DFT results

When rhombohedral BiCl3 (R-3c) is calculated with MPB, on r2SCAN with the gap of HSE06, the minimum pitch between two waveguides at 450 nm is 568 nm.
When monoclinic MoTc4Si3(110) surface (C2/m) is calculated with r²SCAN, the WF is 4.8 eV.
When Bi2ZnTiO6 (Pc) is calculated with HSE, the theoretical smallest direct band-gap energy Eg,dir is 3.84 eV.
When tetragonal Sc2MgIr2Sb2 (I-42d) is calculated with Meep, on r2SCAN with the gap of HSE06, the wire-grid polarizer extinction ratio at 365 nm is 41.7 dB and the transmission of the wire grid at 365 nm is 61 %.
When trigonal GaAlSi2As2 (P3m1) (temperature: 300) is calculated with r²SCAN, the lattice thermal conductivity along the most conductive direction at 300 K (BTE, r2SCAN) is 52.11 W/(m·K), the average lattice thermal conductivity κL at 300 K without isotope scattering (Boltzmann transport equation, r2SCAN) is 47.25 W/(m·K), the 4ph scattering rate Γ_4ph normalised by the total rate for heat-carrying modes at 300 K (BTE with r2SCAN force constants) is 8.9 %, the mean free path above which phonons carry half of the heat at 300 K (Boltzmann transport, r²SCAN) is 185.5 nm, the a-axis lattice thermal conductivity at 300 K (r2SCAN, phonon BTE) is 52.11 W/(m·K) and the κph(300 K) parallel to b from the Peierls–Boltzmann equation at the r²SCAN level is 52.11 W/(m·K).
When tetragonal BiInSe2 (P4/mmm) is calculated with r2SCAN+rVV10, the compression modulus is 60 GPa.
When orthorhombic BaMg2Cd4 (Pnma) is calculated with r2SCAN, for the best-conducting or the mean polarisation, the energy of the lowest-lying plasmon mode for the most conducting or the mean polarization is 8.67 eV.
When rhombohedral Zr3B4S (R-3m) is calculated with r²SCAN, the V/N is 12 Å³/atom.
When hexagonal Na2MgSn (P63/mmc) is calculated with r²SCAN, the magnetization M is 0.0 μB/atom.
When hexagonal Rb4Cu6O5 (P-62c) (temperature: 300) is calculated with r2SCAN+U, the average lattice thermal conductivity of the isotopically pure crystal at 300 K (BTE, r2SCAN+U) is 0.46 W/(m·K), the r2SCAN+U BTE 4ph share of heat-carrying phonon scattering at T = 300 K is 28.7 %, the r2SCAN+U BTE phonon MFP at 50% thermal conductivity accumulation at 300 K is 2.7 nm, the a-axis lattice thermal conductivity κ_lat at 300 K (r2SCAN+U, phonon BTE) is 0.37 W/(m·K) and the b-axis κL at 300 K from the phonon BTE with r2SCAN+U is 0.37 W/(m·K).
We ran r2SCAN+rVV10, harmonic on BaCdSiS4 (Ama2) and found that its lowest optical phonon frequency ω_opt(Γ) in r2SCAN (< 0 if imaginary) is 20 cm^-1, its highest q = 0 phonon frequency from the analytic part of the r2SCAN dynamical matrix is 540 cm^-1, its min. cell-doubling phonon freq. (r2SCAN, imaginary as negative) is 10 cm^-1, its max. imag. phonon freq. (r2SCAN, listed as negative, 0 if none) is 0 cm^-1, its upper limit of the r2SCAN phonon spectrum is 566 cm^-1 and its phonon DOS centroid (r2SCAN) is 220 cm^-1.
We ran r2SCAN+U on cubic Tl2Ni2O7(211) surface (Fd-3m) (no spin) and found that its VBM depth below vacuum is 6.4 eV.
We ran HSE on monoclinic RuPtSb6 (C2/m) and found that its theoretical Eg is 0.1 eV.
We ran Boltzmann equation in r2SCAN+rVV10 on tetragonal HgBe4Te5 (I-4m2) (temperature: 300) and found that its mean κ_lat at T = 300 K obtained by solving the phonon Boltzmann equation with r2SCAN force constants is 4.32 W/(m·K), its minimum over directions of the lattice thermal conductivity (LTC) at 300 K using r²SCAN with a dispersion correction is 1.55 W/(m·K), its maximum-to-minimum directional phonon thermal conductivity ratio at 300 K from vdW-corrected r²SCAN is 3.7, its mean relative phonon linewidth at 300 K (dispersion-corrected r2SCAN) is 1.6 % and its coherence fraction κC/(κP + κC) at 300 K from r2SCAN BTE calculations is 2.70 %.
When tetragonal BaAgCuSiTe4 (I-4) is calculated with HSE, the theoretical Eg is 1.1 eV.
We ran r2SCAN+D3 on hexagonal Ba3C(10-10) surface (P63/mcm) and found that its surface energy γ is 0.2 J m-2.